Formula & Space group & System & Theory & Remark & Result \\
\hline
hexagonal CuNiMo & P-6m2 & - & r2SCAN-L & - & mean density of states in a window of roughly ±0.4 eV centred on E$_F$ 0.485 states/eV per atom \\
tetragonal Ru$_3$TaSi$_2$ & P4/mmm & - & vdW-DF3-opt2 & - & mean density of states in a window of roughly ±0.4 eV centred on E$_F$ 0.513 states/eV per atom \\
orthorhombic Sc$_3$Te$_4$ & Cmmm & - & r2SCAN+SOC & - & mean density of states in a window of roughly ±0.4 eV centred on E$_F$ 0.407 states/eV per atom \\
Au2GaTe3 & Cc & Br substituting for Te (site 3 of 3), 1 in 18 & r2SCAN meta-GGA & - & mean density of states in a window of roughly ±0.4 eV centred on E$_F$ 0.349 states/eV per atom \\
tetragonal GaAuZr$_4$ & P4/mcc & neutral antisite Zr on the Au sublattice ($\mathrm{Zr_{Au}}$), calculated in a cell of 24 atoms & OFR2 & - & mean density of states in a window of roughly ±0.4 eV centred on E$_F$ 1.161 states/eV per atom \\
TiRh3 & P63/mmc & Au substituting for Rh, 1 in 18 & DFT (PBEsol) & - & mean density of states in a window of roughly ±0.4 eV centred on E$_F$ 0.865 states/eV per atom \\
cubic Ru$_7$Sc$_4$Ge$_6$ & Im-3m & - & vdW-DF3-opt1 & - & mean density of states in a window of roughly ±0.4 eV centred on E$_F$ 0.751 states/eV per atom \\
monoclinic InCuAg$_4$ & Cm & neutral H interstitial ($\mathrm{H_{i}}$), calculated in a cell of 36 atoms & HSE06 hybrid DFT & - & mean density of states in a window of roughly ±0.4 eV centred on E$_F$ 0.216 states/eV per atom \\
tetragonal Ga$_2$Y$_2$Mg & P4/mbm & - & r2SCAN meta-GGA & - & mean density of states in a window of roughly ±0.4 eV centred on E$_F$ 0.659 states/eV per atom \\
tetragonal Ga$_3$Cu$_4$PtY$_2$ & P-4m2 & neutral antisite Ga on the Y sublattice ($\mathrm{Ga_{Y}}$), calculated in a cell of 30 atoms & HSE06 hybrid DFT & - & mean density of states in a window of roughly ±0.4 eV centred on E$_F$ 0.383 states/eV per atom \\
rhombohedral GaRhSr$_2$ & R3m & - & HSE06 hybrid DFT & - & mean density of states in a window of roughly ±0.4 eV centred on E$_F$ 0.614 states/eV per atom \\
cubic InBaO$_3$ & Pm-3m & substitutional Al on the In site ($\mathrm{Al_{In}}$), 1/7 substitution & HSE06 hybrid DFT & doubtful: the cell isn't fully relaxed & mean density of states in a window of roughly ±0.4 eV centred on E$_F$ 0.575 states/eV per atom \\
monoclinic NiPtZr$_2$Ge$_4$ & Pm & substitutional Sb on the Ge site ($\mathrm{Sb_{Ge}}$) (next to 2 Ni and 1 Pt), 1/16 substitution & DFT (PBEsol) & - & mean density of states in a window of roughly ±0.4 eV centred on E$_F$ 0.517 states/eV per atom \\
La3P2S & P-3m1 & neutral P vacancy, 54-atom cell & DFT-LDA & - & mean density of states in a window of roughly ±0.4 eV centred on E$_F$ 0.350 states/eV per atom \\
tetragonal Au$_2$CoSc$_3$ & P4/mmm & - & r2SCAN meta-GGA & - & mean density of states in a window of roughly ±0.4 eV centred on E$_F$ 0.611 states/eV per atom; near-E$_F$ spin polarization 8.60 %; G$_{VRH}$ 42.65 GPa; Young's modulus E in the Hill approximation 113.3 GPa; elastic stiffness constant C$_{11}$ 156.8 GPa; elastic stiffness constant C$_{12}$ 70.79 GPa \\
V2IrCo2 & P4/mbm & - & DFT (PBEsol) & - & mean density of states in a window of roughly ±0.4 eV centred on E$_F$ 1.001 states/eV per atom \\
monoclinic GaIn$_2$Te$_2$Se & C2 & substitutional Cl on the Se site ($\mathrm{Cl_{Se}}$), 1/5 substitution & DFT (PBEsol) & - & mean density of states in a window of roughly ±0.4 eV centred on E$_F$ 0.401 states/eV per atom \\
cubic BiZnTi$_6$ & Pm-3 & substitutional Ge on the Bi site ($\mathrm{Ge_{Bi}}$), 1/4 substitution & OFR2 & - & mean density of states in a window of roughly ±0.4 eV centred on E$_F$ 1.340 states/eV per atom \\
Ta3W & P4/mmm & neutral N interstitial, 32-atom cell & r2SCAN+SOC & - & mean density of states in a window of roughly ±0.4 eV centred on E$_F$ 0.952 states/eV per atom \\
Co3Ag4Cu5 & P3m1 & Cd substituting for Cu (site 2 of 5), 20% Cd & HSE06 hybrid DFT & - & mean density of states in a window of roughly ±0.4 eV centred on E$_F$ 0.265 states/eV per atom; near-E$_F$ spin polarization -13.06 %; largest local spin magnetic moment μ$_{spin}$ 2.290 Bohr magnetons \\
orthorhombic Nb$_7$Ta$_5$ & Cmmm & neutral antisite Nb on the Ta sublattice ($\mathrm{Nb_{Ta}}$) (site 2 of 3), calculated in a cell of 24 atoms & r2SCAN meta-GGA & - & mean density of states in a window of roughly ±0.4 eV centred on E$_F$ 1.342 states/eV per atom \\
monoclinic InCuY$_4$ & P2$_1$/m & - & mBEEF & - & mean density of states in a window of roughly ±0.4 eV centred on E$_F$ 0.913 states/eV per atom \\
orthorhombic UPO$_4$Cl & Cmcm & substitutional S on the Cl site ($\mathrm{S_{Cl}}$), 1/4 substitution & DFT (PBEsol) & doubtful & mean density of states in a window of roughly ±0.4 eV centred on E$_F$ 0.783 states/eV per atom; near-E$_F$ spin polarization 99.03 % \\
Ti2AlC MAX phase & P63/mmc & Pb substituting for Al, 25% Pb & DFT-LDA & - & mean density of states in a window of roughly ±0.4 eV centred on E$_F$ 0.385 states/eV per atom \\
LaPd6Si4 & P-6m2 & Ga substituting for Si (9-fold site), 1 in 12 & BEEF-vdW & - & mean density of states in a window of roughly ±0.4 eV centred on E$_F$ 0.442 states/eV per atom \\
W2RuCuAl4 & Pmm2 & neutral Cu-on-W antisite (14-fold site), 32-atom cell & r2SCAN meta-GGA & - & mean density of states in a window of roughly ±0.4 eV centred on E$_F$ 0.420 states/eV per atom \\
MgSc2Ru4Al & P4/mmm & neutral Ru vacancy, 32-atom cell & r2SCAN meta-GGA & - & mean density of states in a window of roughly ±0.4 eV centred on E$_F$ 0.925 states/eV per atom \\
orthorhombic ordered Ta$_{1.5}$Nb$_{0.5}$V$_3$Si$_3$ & Amm2 & substitutional W on the Ta site ($\mathrm{W_{Ta}}$) (next to 5 Si, 2 Ta and 8 V), 1/6 substitution & r2SCAN meta-GGA & - & mean density of states in a window of roughly ±0.4 eV centred on E$_F$ 0.656 states/eV per atom \\
tetragonal Zr$_2$HfCo$_6$Si$_6$ & I4/mmm & substitutional Bi on the Si site ($\mathrm{Bi_{Si}}$) (site 1 of 3), 8.33% Bi doping & r2SCAN meta-GGA & - & mean density of states in a window of roughly ±0.4 eV centred on E$_F$ 0.534 states/eV per atom \\
Sr2N2I & C2/c & - & r2SCAN meta-GGA & - & mean density of states in a window of roughly ±0.4 eV centred on E$_F$ 0.403 states/eV per atom \\
tetragonal RuLaGe & P4/nmm & neutral Ru vacancy ($\mathrm{V_{Ru}}$), calculated in a cell of 24 atoms & v2-sregTM & - & mean density of states in a window of roughly ±0.4 eV centred on E$_F$ 0.762 states/eV per atom \\
trigonal MoHfCN & P31m & - & r2SCAN+rVV10 & - & mean density of states in a window of roughly ±0.4 eV centred on E$_F$ 0.413 states/eV per atom \\